Simulation summary

formula, symmetry, functional, result
Ti3Hg4C2, "R-3m, #166", DFT (r2SCAN), magnetic moment per atom 0.0 μ_B/atom
CsBS2, P-6m2, hybrid DFT (HSE06), theoretical minimum direct energy gap 2.97 eV